1. bixbyite In2O3 (Ia-3), Ca_In, charge +1, spin 1, on the In site with 6 O at a mean 2.18 Å, about Ci symmetry, nucleus: In with 6 O at 2.11 to 2.24 Å, 2.23 Å from the atom with the most spin, mean of 2 alike: DD-PBE0 on HSE06 geometries (remark: a lower, rearranged state exists; the isotropic part lacks core polarization) ¹¹⁵In isotropic hyperfine constant -34.1 MHz, axial hyperfine parameter b for indium-115 (with A∥ = a + 2b) -1.34 MHz
2. monoclinic InGaZnO4 (P2/m), (Zn_Ga–Zn_Ga) defect complex, Ga and Zn ordered in rows, charge +1, spin 3/2, about Cs symmetry, nucleus: In with 6 O at 2.15 to 2.23 Å, 6.59 Å from the atom with the most spin: HSE06 hybrid DFT (remark: the isotropic part lacks core polarization) ¹¹⁵In isotropic hyperfine constant -15.8 MHz, axial hyperfine parameter b for indium-115 (with A∥ = a + 2b) 0.23 MHz